First-principles data

Calculations on PbSrO3 (space group C2/m) with HSE06 yield a highest zone-centre vibration of the computed cell of 614.7 cm⁻¹.
With HSE06, we obtain for Ti2Na2RbCsO6 (space group Amm2) a highest zone-centre vibration of the computed cell of 824.5 cm⁻¹.
Calculations on Ir3Rb2CsS6 (space group Cm) with HSE06 yield a highest zone-centre vibration of the computed cell of 374.0 cm⁻¹ and an energy of mixing from CsIrS2 and RbIrS2 in the R3m structure of 3.247 meV/atom.
Calculations on PbNa2GeS4 (space group I-42m) with HSE06 yield a highest zone-centre vibration of the computed cell of 388.6 cm⁻¹.
Calculations on MgCdSeS (space group P1) with r2SCAN yield a highest zone-centre vibration of the computed cell of 354.2 cm⁻¹ and an energy of mixing from MgCdS2 and MgCdSe2 in the P1 structure of -3.694 meV/atom.
Calculations on GaAlCO (space group Pmm2) with LDA yield a highest zone-centre vibration of the computed cell of 820.0 cm⁻¹ and an energy of mixing from Al2CO and Ga2CO in the P-4m2 structure of -16.33 meV/atom.
Calculations on CaOBr (space group C2/m) with r²SCAN+D3(BJ) yield a highest zone-centre vibration of the computed cell of 880.8 cm⁻¹.
Calculations on NaK3S4O10 (space group Pm) with r2SCAN yield a highest zone-centre vibration of the computed cell of 1193 cm⁻¹.
Calculations on In3AlPAs3 (space group Cm) with PET-OMat-S (machine-learned potential) yield a highest zone-centre vibration of the computed cell of 243.0 cm⁻¹ and an energy of mixing from In4PAs3 and Al4PAs3 in the C2/m structure of 11.92 meV/atom.
Calculations on ordered Hf0.5Zr0.5S2 (space group P2/m) with r²SCAN+D3(BJ) yield a highest zone-centre vibration of the computed cell of 345.4 cm⁻¹ and an energy of mixing from HfS2 and ZrS2 in the R-3m structure of 0.716 meV/atom.
With r2SCAN, we obtain for Ga2CoRu (space group C2/m) a highest zone-centre vibration of the computed cell of 290.8 cm⁻¹.
With HSE06, we obtain for Sn3GeO8 (space group R-3) a highest zone-centre vibration of the computed cell of 704.9 cm⁻¹ and an energy of mixing from SnO2 and GeO2 in the Pa-3 structure of 4.972 meV/atom.
Calculations on ilmenite-type NbNaO3 with r2SCAN yield a highest zone-centre vibration of the computed cell of 794.8 cm⁻¹.
With r2SCAN, we obtain for ordered Al0.75Ga0.25N (space group P6_3mc) a highest zone-centre vibration of the computed cell of 750.2 cm⁻¹ and an energy of mixing from AlN and GaN in the P63mc structure of 2.278 meV/atom.
Calculations on BiSbTe2I2 (space group Pm) with r²SCAN+D3(BJ) yield a highest zone-centre vibration of the computed cell of 169.3 cm⁻¹ and an energy of mixing from BiTeI and SbTeI in the P3m1 structure of -0.646 meV/atom.
Calculations on MnZn3Te4 (space group P-42m) (-1.6% biaxial strain in the (110) plane) with PBEsol yield a highest zone-centre vibration of the computed cell of 215.1 cm⁻¹, a largest spin moment on one atom of 4.167 μB, an energy relative to the unstrained cell of 3.773 meV/atom and a mean in-plane stress, positive in tension of -1.336 GPa.
With r2SCAN, we obtain for GaKSe3 (space group Cmc2_1) a highest zone-centre vibration of the computed cell of 224.8 cm⁻¹.
Calculations on MgMn3AuSn (space group R3m) with SevenNet-0 (machine-learned potential) (remark: not the ground state; doubtful: it relaxed to a cell whose proportions differ from the given one's by over 8%) yield a highest zone-centre vibration of the computed cell of 251.3 cm⁻¹ and an energy of mixing from MgMn4Sn and MgAu4Sn in the F-43m structure of 67.32 meV/atom.
Calculations on ReCr5 (space group P2/m) with PET-OMat-S (machine-learned potential) yield a highest zone-centre vibration of the computed cell of 315.4 cm⁻¹.
Calculations on GaAlS2Se (space group Cm) with PBEsol (remark: doubtful: it relaxed to a cell whose proportions differ from the given one's by over 8%) yield a highest zone-centre vibration of the computed cell of 426.6 cm⁻¹.
Calculations on Cd2SiO4 (space group Pbam) with HSE06 yield a highest zone-centre vibration of the computed cell of 803.1 cm⁻¹.
With r2SCAN, we obtain for ScS2 (space group C2/m) a highest zone-centre vibration of the computed cell of 531.5 cm⁻¹.
With HSE06, we obtain for Be2Si2P3Sb (space group C2) a highest zone-centre vibration of the computed cell of 589.8 cm⁻¹.
Calculations on Ca2Mg2Si3Ge3 (space group Pm) with PBEsol yield a highest zone-centre vibration of the computed cell of 388.0 cm⁻¹ and an energy of mixing from CaMgSi3 and CaMgGe3 in the Pmn21 structure of -27.85 meV/atom.